cubic CoV₃ (Pm3̄n), Pd_Co center, site fraction 1/8 by WC (remark: doubtful: the average over energy may be far from the value at the Fermi level itself, and can even change the other way) -> N(E) within ~0.4 eV of E_F 1.113 states/eV per atom